Computed values

We ran DFT (r2SCAN) on CaCrRuP2 in I-4m2 and found that its mean Bader charge on calcium atoms is 1.39 e, its mean Bader charge on chromium atoms is 0.82 e, its mean Bader charge on ruthenium atoms is -0.38 e and its mean Bader charge on phosphorus atoms is -0.91 e.
When ScB$_{2}$C$_{2}$ in Pbam is calculated with DFT (r2SCAN), the mean Bader charge on scandium atoms is 1.73 e, the mean Bader charge on boron atoms is 1.22 e and the mean Bader charge on carbon atoms is -2.08 e.
We ran DFT (r2SCAN) on Sm$_{2}$Co$_{15}$Ga$_{2}$ in R$\bar{3}$m and found that its mean Bader charge on samarium atoms is 1.50 e, its mean Bader charge on cobalt atoms is -0.22 e and its mean Bader charge on gallium atoms is 0.14 e.
When La$_{2}$TiRh$_{4}$As$_{3}$ in P$\bar{4}$m2 is calculated with DFT (r2SCAN), the mean Bader charge on lanthanum atoms is 1.53 e, the mean Bader charge on titanium atoms is 1.29 e, the mean Bader charge on rhodium atoms is -0.71 e and the mean Bader charge on arsenic atoms is -0.50 e.
We ran r2SCAN+U on Cs2RbMnF6 in I4/m and found that its mean Bader charge on cesium atoms is 0.92 e, its mean Bader charge on rubidium atoms is 0.90 e, its mean Bader charge on manganese atoms is 2.04 e and its mean Bader charge on fluorine atoms is -0.80 e.
When Tl$_{2}$Ba$_{2}$O$_{5}$ in Pnma is calculated with DFT (r2SCAN), the mean Bader charge on thallium atoms is 1.45 e, the mean Bader charge on barium atoms is 1.59 e and the mean Bader charge on oxygen atoms is -1.22 e.
When Sc2Mg2AuHgZn2 in P-4m2 is calculated with DFT (r2SCAN), the mean Bader charge on scandium atoms is 1.51 e, the mean Bader charge on magnesium atoms is 1.57 e, the mean Bader charge on gold atoms is -2.26 e, the mean Bader charge on mercury atoms is -1.90 e and the mean Bader charge on zinc atoms is -1.00 e.
When Mg$_{6}$Cu$_{2}$In in Immm is calculated with DFT (r2SCAN), the mean Bader charge on magnesium atoms is 1.37 e, the mean Bader charge on copper atoms is -2.74 e and the mean Bader charge on indium atoms is -2.76 e.